DFT results

calcium peroxide (CaO2) [C2/c, no. 15], (001) biaxial strain, ε = -1.5%
functional: r²SCAN
longest distance from Ca to its first shell of neighbours: 2.420 Å
strain normal to the (001) plane: 1.109 %